Computed values

evGW@r2SCAN gives ilmenite NiTiO3 (R-3) (remark: not the ground state) a calculated largest energy gap near the Fermi level of 5.183 eV and a calculated energy gap between occupied and unoccupied states of 5.183 eV.
rSCAN gives cinnabar HgTe a calculated largest energy gap near the Fermi level of 0.917 eV and a calculated energy gap between occupied and unoccupied states of 0.917 eV. Measurements on HgTe (phase not stated) find a band gap of 0.0 eV (zero-gap material).
HSE06 hybrid DFT predicts that a Si(As) center (site 1 of 3) in Ga7As6Sb (Cm, #8) (1 in every 12 substituted) has a calculated largest energy gap near the Fermi level of 0.840 eV and a calculated energy gap between occupied and unoccupied states of 0.000 eV.
MS0 gives a sheet of HfZrS4 a calculated largest energy gap near the Fermi level of 1.695 eV and a calculated energy gap between occupied and unoccupied states of 1.695 eV.
r2SCAN+D3(BJ)-ATM+SOC predicts that CrVO4-type TlPO4 has a calculated largest energy gap near the Fermi level of 1.449 eV and a calculated energy gap between occupied and unoccupied states of 1.449 eV.
PBEsol+U gives Mg2NiO4 (Imma, #74) a calculated largest energy gap near the Fermi level of 0.432 eV and a calculated energy gap between occupied and unoccupied states of 0.432 eV.
SCAN+rVV10 predicts that MnBiAsO5 (P-1) has a calculated largest energy gap near the Fermi level of 1.950 eV and a calculated energy gap between occupied and unoccupied states of 1.950 eV.
HSE06 hybrid DFT predicts that an In(Cd) center in CdP2 (Pna21, #33) (1 in every 8 substituted) has a calculated largest energy gap near the Fermi level of 1.911 eV and a calculated energy gap between occupied and unoccupied states of 0.000 eV. As measured, undoped CdP2 (phase not stated) has a band gap of 2.02 eV.